Simulation summary

| crystal | symmetry | case | functional | bond length r(C–Cu) in the defect centre [Å] |
|---|---|---|---|---|
| monoclinic HfO2 | P21/c | C on O's site next to interstitial Cu, charge -1, at a 4-fold site of O, C1 symmetry | RPBE at r2SCAN's lattice | 1.921 |